DFT results

reaction InCl2(OH2)(g) + e⁻ → InCl2(g) + H2O⁺(g) + 2e⁻
functional: r2SCAN-D4//ωB97X-D3(BJ)
remark: not checked against measurements
thermochemical threshold Eth(0 K): 13.01 eV

Cs adatom on a free-standing 1H-TaS2 monolayer containing a single top-layer S vacancy
functional: RPBE on rev-vdW-DF2 geometries
remark: the same calculation in r2SCAN+rVV10 missed its lab check; a site away from the opening is lower
binding energy at the most stable site, relative to the free atom (positive = bound): 2.86 eV
relative energy of the deepest site (zero: adatom on pristine sheet): 0.27 eV

2-atom Pt nanocluster on the hydroxylated α-Al2O3(0001) surface carrying 15.3 bridging OH per nm², adsorbed without reacting with the surface
functional: HSE06+D3(BJ)//r2SCAN+rVV10
remark: the same calculation in r2SCAN+rVV10 missed its lab check
energy of the heaped or upright form less the flat-lying form: -0.55 eV

interfacial Cl in the Mo(110)/SiO2(0001) coincidence interface (crystalline SiO2, α-quartz structure, O-terminated), substituting for Mo 0.4 Å from the interface plane, towards the SiO2, one solute atom per 1.19 nm², matched at 17:6 surface cells, rotated by 4.7°, SiO2 strained by -0.9% and -4.3%
functional: r2SCAN meta-GGA
remark: not checked against measurements; an idealized interface, with no sites tried inside the SiO2; the partner has distorted; the solute relaxes over 1 Å off that site
impurity segregation energy with respect to the substitutional position in bulk Mo (negative = attractive): -4.37 eV

about 5 Å of melt-quenched TiN sandwiched between fcc Ir(111) contacts, lowest in energy of 3 small cells sampled, bottom-to-top listing, close-packed rows in parallel, both electrodes aligned
functional: PBEsol + Landauer transport
remark: the same calculation in r2SCAN missed its lab check on sharp joins of pure metals; a learned potential made the glass; the film has reacted with the leads
RA product: 3.01 fΩ m²
mean electron reflectance: 85.3 %
Landauer conductance per unit cross-sectional area: 0.2834 ×10¹⁵ S/m²

clean GaN(0001)-2×2 with Ga adatoms, reaction C3H8(g) → CH(CH3)2* + H* (dissociative adsorption; CH(CH3)2 goes to the Ga rest atom and H to the Ga adatom) at an adatom and the nearest rest atom (bare Ga and bare Ga), 1.05 nm² cell
functional: r2SCAN+rVV10
bond distance of the new C-Ga bond in the product state: 2.05 Å
bond distance of the new H-Ga bond in the product state: 1.81 Å

Cu at the Σ7 (321)[-111] symmetric tilt grain boundary in bcc Mo, one solute atom per 0.93 nm²
functional: r2SCAN meta-GGA
remark: only its sign was checked against measurements
change in Griffith work of interfacial separation per solute atom (Rice-Wang, negative if embrittling), solute at the energetically preferred site on either fracture surface: -0.29 eV
ΔW_sep (solute at its lowest-energy fracture-surface site): -0.05 J m-2

gas-phase reaction Al(NMe2)3 + H2S → Al(NMe2)2(SH) + HNMe2
functional: PBE0-D3(BJ)
remark: not checked against measurements; the reactants first form a complex; the barrier from the reactants' complex may be much higher
one-step barrier height in enthalpy at 298 K with respect to the free reactants: -24.2 kJ mol⁻¹
activation entropy ΔS‡ at 298 K and 1 bar, elementary step, referenced to the isolated reactants: -142 J/(mol K)